Calculated properties

Sn_Ni in NiSi(111) (Ni/Si-terminated, site depth 0.5 Å) (c > a > b cell setting) was studied in RPBE on rescaled rev-vdW-DF2 geometries (remark: the same calculation in rev-vdW-DF2 missed its lab check on pure metals; a host atom moved far off its site; reference state: metastable, as a structure with a displaced host atom lies over 1 eV lower), where its energy of segregation from the corresponding site 4.0 Å deep to this site (negative if favorable) equals -3.06 eV. Within ωB97X-D3(BJ), gaseous GaMe2(SiH3)⁺ (doublet, cation of: dimethyl(silyl)gallium) is found to have a zero-point energy of 2.597 eV. Within r²SCAN with half a core hole, an O atom (neighbours Ga at 1.86 Å (which has 4 O), Ga at 1.88 Å (4 O), Zn at 1.95 Å (4 O); 2.39 Å from the defect) at an O vacancy (charge 0; the missing O was bonded to 2 In, 1 Ga and 1 Zn; nearest metals In at 1.8 Å, In at 1.9 Å, Ga at 2.2 Å, Zn at 2.5 Å and Ga at 3.6 Å) in amorphous In-Ga-Zn oxide (In:Ga:Zn = 1:3:2) (1 eV broadening, energy scale calibrated to ZnO's measured peak) (remark: not checked against measurements; a learned potential made the glass) is found to have an O K-edge XANES peak height (absolute cross section, peak 1 of 3) of 1.22 Mb, a peak absorption cross section at the oxygen K edge (2nd peak out of 3) of 0.74 Mb and a σ$_{abs}$ at the 3rd of 3 O K-edge peaks of 0.59 Mb. The (111) facet of scandium monosilicide (ScSi) (Cmcm, orthorhombic) (outer planes as cut: Sc/Si/Si/Sc at depths of 0.0/0.1/1.9/2.0 Å, axes: 4.0 × 9.9 × 3.7 Å) was studied in optB88-vdW//rev-vdW-DF2 (remark: not checked against measurements), where its work function Φ equals 3.64 eV. P42/nmc-phase ZrO$_{2}$ whose cation sites are 3.12% Ba and whose O sites are 1.56% vacant, the vacancies compensating the dopant (epitaxially strained to the (111) plane of the polar phase at -2% biaxial strain, in its own lowest-energy orientation, single Zr$_{31}$BaO$_{63}$ SQS) was studied in LDA (remark: not checked against measurements), where its mean optical dielectric constant equals 5.52. Within RPBE//rev-vdW-DF2, OOH(ads) → OH(ads) + O(ads) on the Cu(111) surface is found to have an activation energy from the adsorbed reactant of 0.02 eV. Within transition-state theory on PBE0-D3(BJ)//ωB97M-V, the gas-phase reaction Cu(hfac)(vtms) + H2 → CuH(vtms) + Hhfac (hfac: hexafluoroacetylacetonato, vtms: vinyltrimethylsilane) (remark: not checked against measurements; the saddle lies below the separated products; oxidative addition wasn't searched) is found to have a log10 of the reaction frequency per molecule (s⁻¹) in 100 Pa of co-reactant at 200 °C of -7.8, a log10 of the reaction frequency per molecule (s⁻¹) in 100 Pa of co-reactant at 300 °C of -5.7 and a log10 of the reaction frequency per molecule (s⁻¹) in 100 Pa of co-reactant at 400 °C of -4.3. Within harmonic transition-state theory on rev-vdW-DF2, Ni(CH$_{2}$CHCH$_{2}$)$_{2}$* dissociation to Ni(CH$_{2}$CHCH$_{2}$)(CH$_{2}$CHCH)* + H* on the NiAl(110) surface exposing both Al and Ni (remark: this method missed its lab check on barriers) is found to have a log10 of the rate constant of the forward reaction in s⁻¹ at 200 °C of 7.4, a log10 of the rate constant of the forward reaction in s⁻¹ at 300 °C of 8.4, a log10 of the rate constant of the forward reaction in s⁻¹ at 400 °C of 9.1, a log10 of the reverse rate coefficient in s⁻¹ per surface site at 300 °C, for unit coverages of the reacting species of 3.3 and a log10 of the probability of reaction per surface impingement from the gas at 300 °C of -1.1.